crystal  symmetry  case  functional  remark  result
wurtzite GaN  P63mc, No. 186  complex of a P substitutional on N and a N monovacancy, charge +1, atom: N with 4 Ga at 1.91 to 1.99 Å, 3.2 Å from the defect  r²SCAN ΔSCF  such values missed their lab check  core-level N 1s binding-energy shift (relative to the perfect crystal) 0.59 eV; initial-state part of the N 1s shift (relative to the perfect crystal) 0.69 eV; final-state (screening) part of the N 1s shift (relative to the perfect crystal) -0.10 eV
monoclinic HfO2  P21/c, No. 14  complex of a N substitutional on O and an interstitial H atom, charge +2, on the O site with 3 Hf at 2.04 to 2.14 Å, atom: N with 1 H at 1.02 Å, 1 O at 1.49 Å and 2 Hf at 2.17 to 2.27 Å, part of the defect  r²SCAN ΔSCF  such values missed their lab check  core-level N 1s binding-energy shift (relative to N on O's site at charge -1) 4.77 eV; initial-state part of the N 1s shift (relative to N on O's site at charge -1) 4.01 eV; final-state (screening) part of the N 1s shift (relative to N on O's site at charge -1) 0.76 eV
bare (110) face of NiAl  -  N atom (bonded to 2 H and N) of intact adsorbed N2H4, surface coverage 1.08 nm⁻²  r²SCAN ΔSCF on r²SCAN+rVV10 geometries  not checked against measurements  core-level N 1s binding-energy shift (relative to N bonded to 2 H and N in gaseous N2H4, after adding the adsorbate-free surface's work function) -1.31 eV; initial-state part of the N 1s shift (relative to N bonded to 2 H and N in gaseous N2H4, after adding the adsorbate-free surface's work function) 1.64 eV; final-state (screening) part of the N 1s shift (relative to N bonded to 2 H and N in gaseous N2H4, after adding the adsorbate-free surface's work function) -2.95 eV
Al2SiO5 on GaN(0001)  -  N atom (bonded to 1 H at 1.02 Å and 3 Ga at 1.94 to 1.96 Å; 1.0 Å into the GaN from the interface at the N face (000-1) of GaN) in a stack  r²SCAN ΔSCF on HSE06 geometries  atoms' shifts narrowly missed their lab check; one small model of the interface  core-level N 1s binding-energy shift (relative to the mean line inside the GaN) 0.95 eV
zinc-blende GaAs  F-43m  N on As's site next to Si on Ga's site, charge -1, atom: N with 1 Si at 1.72 Å and 2 Ga at 1.96 to 1.97 Å, part of the defect  HSE06 ΔSCF on r²SCAN geometries  such values missed their lab check; one k-point can split like atoms by about 0.3 eV  core-level N 1s binding-energy shift (relative to N on As's site at charge 0) -1.22 eV
bare Co(0001)  -  N atom (in H5NSi3; bonded to 3 Si, and to Co of the surface) of reacted trisilylamine (split into H8NSi3 (on Co) and H (on Co)), coverage 1.19 per nm²  RPBE ΔSCF on r²SCAN+rVV10 geometries  not checked against measurements; other products may be lower  core-level N 1s binding-energy shift (relative to N bonded to 3 Si in gaseous SiH3(NSi2H6), after adding the adsorbate-free surface's work function) -1.78 eV
Ru(0001)-(2×2) with 0.25 ML of O in hcp sites  -  N atom (bonded to 2 H and C, and to Ru of the surface; donating an H bond to O) of intact adsorbed aniline, surface coverage 0.99 nm⁻²  PBEsol ΔSCF on r²SCAN+rVV10 geometries  not checked against measurements  core-level N 1s binding-energy shift (relative to N bonded to 2 H and C in gaseous aniline, after adding the adsorbate-free surface's work function) -0.07 eV
wurtzite AlN  P63mc  Zn on Al's site next to interstitial H, charge 0, atom: N with 1 H at 1.02 Å and 3 Al at 1.89 Å, 1.0 Å from the defect  r²SCAN ΔSCF  such values missed their lab check  core-level N 1s binding-energy shift (relative to the perfect crystal) 1.08 eV; initial-state part of the N 1s shift (relative to the perfect crystal) 0.82 eV; final-state (screening) part of the N 1s shift (relative to the perfect crystal) 0.26 eV
hydroxylated (001) surface of anatase TiO2 with 4.7 terminal OH groups per nm²  -  N atom (in C4H13N2OTi; bonded to 2 C and Ti; one of 2 alike) of the adsorbed product of the step O-Ti(NMe2)3* + H2O → O-Ti(NMe2)2(OH)* + HNMe2 (earlier: Ti(NMe2)4 binds at O-H and loses NMe2 as HNMe2), surface coverage 0.78 nm⁻²  r²SCAN ΔSCF on r²SCAN+rVV10 geometries  not checked against measurements; the real surface's full reconstruction is left out; the product may have lower forms  core-level N 1s binding-energy shift (relative to N bonded to 2 C and Ti in gaseous Ti(NMe2)4) 0.03 eV; initial-state part of the N 1s shift (relative to N bonded to 2 C and Ti in gaseous Ti(NMe2)4) 1.05 eV; final-state (screening) part of the N 1s shift (relative to N bonded to 2 C and Ti in gaseous Ti(NMe2)4) -1.02 eV
bare amorphous InGaZnO4  -  N atom (bonded to 2 C and Ta, and to Zn of the surface) of intact adsorbed Ta(NMe2)5, coverage 0.86 per nm²  PBEsol ΔSCF on r²SCAN+rVV10 geometries  not checked against measurements; one small patch, and a learned potential made the glass; partly dissociated, with a bond stretched by over 18%; at best metastable, as a reacted form is lower; a bond of the surface opens  core-level N 1s binding-energy shift (relative to N bonded to 2 C and Ta in gaseous Ta(NMe2)5, 1.44, 1.45 and 2.03 Å from its heavy neighbours) 0.90 eV
polar-oriented Al0.25Ga0.75N with Si3N4 overlayers  -  N atom (bonded to 1 Si at 1.91 Å and 3 Ga at 1.97 to 2.17 Å; 5.1 Å from the defect's centre; 0.6 Å into the Al0.25Ga0.75N from the interface at the N face (000-1) of Al0.25Ga0.75N) at an N vacancy (charge +3; 2.3 Å into the amorphous Si3N4 from the interface at the N face (000-1) of Al0.25Ga0.75N) in a stack  HSE06 ΔSCF  atoms' shifts narrowly missed their lab check; one small model of the interface; includes a wider rearrangement of the stack  core-level N 1s binding-energy shift (relative to the same atom without the defect) 2.17 eV
bare monoclinic ZrO2(-111)  -  N atom (in C6H18N3Zr; bonded to 2 C and Zr, and to Zr of the surface; N-C 1.46 to 1.47 Å, N-Zr 2.22 Å, N-surface Zr 2.37 Å) of reacted Zr(NMe2)4 (split into C6H18N3Zr (on O and Zr) and C2H6N (on Zr)), coverage 0.75 per nm²  PBEsol ΔSCF on r²SCAN+rVV10 geometries  not checked against measurements; other products may be lower  core-level N 1s binding-energy shift (relative to N bonded to 2 C and Zr in gaseous Zr(NMe2)4) 0.00 eV
sinoite (Si2N2O)  -  F substitutional on O, charge +1, atom: N with 3 Si at 1.68 to 1.75 Å, 2.7 Å from the defect  PBEsol ΔSCF on r²SCAN geometries  such values missed their lab check  core-level N 1s binding-energy shift (relative to the perfect crystal) 0.99 eV
nitrided SiO2 on 4H-SiC(11-20)  -  N atom (bonded to 3 Si at 1.73 to 1.89 Å; 1.9 Å from the defect's centre; 0.9 Å into the 4H-SiC from the interface) at a Si dangling bond (backed by two C and one N) (charge -1; 0.4 Å into the 4H-SiC from the interface) in a stack  HSE06 ΔSCF  atoms' shifts narrowly missed their lab check; one small model of the interface  core-level N 1s binding-energy shift (relative to the same atom without the defect) -1.22 eV
BN  F-43m, No. 216  N on the B site, charge +2, atom: N with 4 N at 1.52 Å, part of the defect  r²SCAN ΔSCF  such values missed their lab check  core-level N 1s binding-energy shift (relative to the perfect crystal) 8.11 eV; initial-state part of the N 1s shift (relative to the perfect crystal) 9.20 eV; final-state (screening) part of the N 1s shift (relative to the perfect crystal) -1.09 eV
clean Rh(111)  -  N atom (bonded to N, and to Rh of the surface) of intact adsorbed N2, surface coverage 1.01 nm⁻²  RPBE ΔSCF on r²SCAN+rVV10 geometries  not checked against measurements  core-level N 1s binding-energy shift (relative to N bonded to N in gaseous N2, after adding the adsorbate-free surface's work function) -4.39 eV
bare CoSi2(111), ending in a Si-Co-Si trilayer  -  N atom (bonded to 2 C and Sn) of intact adsorbed Sn(NMe2)4, coverage 0.91 per nm²  r²SCAN ΔSCF on r²SCAN+rVV10 geometries  not checked against measurements; partly dissociated, with a bond stretched by over 18%; at best metastable, as a reacted form is lower; the hole is probably overscreened in this small cell; a charge-transfer final state, so the main line may lie higher  core-level N 1s binding-energy shift (relative to N bonded to 2 C and Sn in gaseous Sn(NMe2)4, after adding the adsorbate-free surface's work function) 0.10 eV; final-state (screening) part of the N 1s shift (relative to N bonded to 2 C and Sn in gaseous Sn(NMe2)4, after adding the adsorbate-free surface's work function) -1.75 eV
monoclinic HfO2(010) between TiN(001) electrodes with 3.7 more O per nm²  -  N atom (bonded to 6 Ti at 2.10 to 2.14 Å; 3.0 Å from the defect's centre; 2.1 Å into the electrode from the electrode's outer plane) at O on N's site (4.2 Å into the electrode from the electrode's outer plane) in a stack  r²SCAN ΔSCF  atoms' shifts narrowly missed their lab check; one small model of the interface  core-level N 1s binding-energy shift (relative to the same atom without the defect) 0.10 eV
α-cristobalite SiO2(101) with 4.9 single silanols per nm²  -  N atom (in C3H9AlNO; bonded to 2 H and Al; accepting an H bond from O) of the adsorbed product of the step O-AlMe(OiPr)* + NH3 → O-Al(NH2)(OiPr)* + CH4 (earlier: AlMe2(OiPr) monomer binds at O-H and loses Me as CH4), coverage 0.61 per nm²  PBEsol ΔSCF on r²SCAN+rVV10 geometries  not checked against measurements; the product may have lower forms  core-level N 1s binding-energy shift (relative to N bonded to 3 H in gaseous NH3) -1.45 eV
GaN(0001)–HfO2 interface structure  -  N atom (bonded to 3 Ga at 1.95 to 1.97 Å and 1 Hf at 2.29 Å; 0.9 Å into the GaN from the interface at the N face (000-1) of GaN) in a stack  PBEsol ΔSCF on HSE06 geometries  atoms' shifts narrowly missed their lab check; one small model of the interface  core-level N 1s binding-energy shift (relative to the mean line inside the GaN) -0.34 eV; initial-state part of the N 1s shift (relative to the mean line inside the GaN) -0.25 eV; final-state (screening) part of the N 1s shift (relative to the mean line inside the GaN) -0.09 eV
polar-oriented GaN with Si3N4 overlayers  -  N atom (bonded to 3 Si at 1.72 to 1.75 Å; 3.2 Å from the defect's centre; 3.3 Å into the amorphous Si3N4 from the interface at the Ga face (0001) of GaN) at an N vacancy (charge +1; 3.7 Å into the amorphous Si3N4 from the interface at the Ga face (0001) of GaN) in a stack  HSE06 ΔSCF  atoms' shifts narrowly missed their lab check; one small model of the interface; includes a wider rearrangement of the stack  core-level N 1s binding-energy shift (relative to the same atom without the defect) -0.03 eV
polar-oriented Al0.25Ga0.75N with SiO2 overlayers  -  N atom (bonded to 2 Al at 1.85 to 1.87 Å and 2 Ga at 1.91 to 1.98 Å; 0.9 Å into the Al0.25Ga0.75N from the interface at the N face (000-1) of Al0.25Ga0.75N) in a stack  PBEsol ΔSCF on HSE06 geometries  atoms' shifts narrowly missed their lab check; one small model of the interface  core-level N 1s binding-energy shift (relative to the mean line inside the Al0.25Ga0.75N) -0.21 eV; initial-state part of the N 1s shift (relative to the mean line inside the Al0.25Ga0.75N) -0.63 eV; final-state (screening) part of the N 1s shift (relative to the mean line inside the Al0.25Ga0.75N) 0.42 eV
Si(100)-(2×1), with one F on each dimer atom  -  N atom (bonded to 2 C and Si, and to Si of the surface) of intact adsorbed SiMe3(NMe2), coverage 0.85 per nm²  PBEsol ΔSCF on r²SCAN+rVV10 geometries  not checked against measurements  core-level N 1s binding-energy shift (relative to N bonded to 2 C and Si in gaseous SiMe3(NMe2)) 2.30 eV
bare Mo(110)  -  N atom (in C5H15N2Si; bonded to 2 C and Si) of reacted SiMe2(NMe2)2 (split into C5H15N2Si (on Mo) and CH3 (on Mo)), coverage 0.89 per nm²  RPBE ΔSCF on r²SCAN+rVV10 geometries  not checked against measurements; other products may be lower; the hole is probably overscreened in this small cell  core-level N 1s binding-energy shift (relative to N bonded to 2 C and Si in gaseous SiMe2(NMe2)2, after adding the adsorbate-free surface's work function) -0.67 eV